Computed values

* rhombohedral YInSTe [R3m, #160]: LDA calculated smallest direct gap 1.279 eV
* Mg2LaCdP3 [P63/mmc]: HSE calculated smallest direct gap 1.892 eV, hole mass (harmonic mean over directions) 0.293 m_e, shear modulus (Hill average) 37.25 GPa, Young's modulus (Hill average) 94.01 GPa, elastic constant C11 133.4 GPa, elastic constant C12 49.16 GPa
* monoclinic ZnAsS<sub>3</sub> [C2/m, #12], lattice parameters set to ZnPS<sub>3</sub> values: sX-LDA calculated smallest direct gap 2.438 eV
* rhombohedral Cd<sub>3</sub>Zn<sub>2</sub>S<sub>4</sub>Te [R3m, #160]: AM05 calculated smallest direct gap 0.398 eV